First-principles data

* Co₃Cu₄Pt [P3m1], under biaxial strain of +1.6% in the (0001) plane: GGA-PBEsol density of electronic states g(E) within roughly 0.2 eV on either side of the Fermi level 0.667 states/eV per atom, spin polarisation in the vicinity of the Fermi level -49.56 %, maximum spin magnetic moment on a single atom 1.653 μ_B, E_strained − E_unstrained 7.516 meV per atom, mean biaxial stress (tension positive) 6.097 GPa
* LaCuPb [P6₃/mmc]: rev-vdW-DF2 (remark: doubtful) density of electronic states g(E) within roughly 0.2 eV on either side of the Fermi level 0.286 states/eV per atom
* SrHg [Pm3̄m]: WC density of electronic states g(E) within roughly 0.2 eV on either side of the Fermi level 0.684 states/eV per atom, mean carrier speed at the Fermi energy 6.018 10⁵ m/s
* Pt₆GeSi₂ [P6̄2m], ε_[112̄0] = -1%, uniaxial: GGA-PBEsol density of electronic states g(E) within roughly 0.2 eV on either side of the Fermi level 0.210 states/eV per atom, E_strained − E_unstrained 0.266 meV per atom, uniaxial stress (tension positive) -0.611 GPa
* NbMoTe4 [P-6m2]: vdW-DF-cx density of electronic states g(E) within roughly 0.2 eV on either side of the Fermi level 0.563 states/eV per atom
* NbWAsP3 [Cm], +2.4% biaxial strain in the (001) plane, other dimensions held: r²SCAN density of electronic states g(E) within roughly 0.2 eV on either side of the Fermi level 0.427 states/eV per atom
* CaHgAs [P63/mmc]: DFT-LDA (remark: doubtful) density of electronic states g(E) within roughly 0.2 eV on either side of the Fermi level 0.358 states/eV per atom
* rock-salt YSe [Fm-3m], +2.4% biaxial strain in the (001) plane, other dimensions held: r²SCAN density of electronic states g(E) within roughly 0.2 eV on either side of the Fermi level 0.517 states/eV per atom, mean carrier speed at the Fermi energy 8.076 10⁵ m/s, E_strained − E_unstrained 17.39 meV per atom, mean biaxial stress (tension positive) 4.642 GPa
* L12 Pt₃Cd: GGA-PBEsol density of electronic states g(E) within roughly 0.2 eV on either side of the Fermi level 0.982 states/eV per atom, G_VRH 63.99 GPa, aggregate Young's modulus Y (VRH) 175.4 GPa, c11 278.7 GPa, c12 198.5 GPa, c44 87.58 GPa
* CoNiGe₂ [Pmn2₁], under biaxial strain of -1% in the (001) plane: GGA-PBE density of electronic states g(E) within roughly 0.2 eV on either side of the Fermi level 0.400 states/eV per atom, E_strained − E_unstrained 2.121 meV per atom, mean biaxial stress (tension positive) -2.431 GPa
* Co3Ta2Si4 [P-3m1]: GGA-PBE density of electronic states g(E) within roughly 0.2 eV on either side of the Fermi level 0.440 states/eV per atom
* Nb6PbGe [P-6m2], on the lattice of V6PbGe: GGA-PBEsol density of electronic states g(E) within roughly 0.2 eV on either side of the Fermi level 0.978 states/eV per atom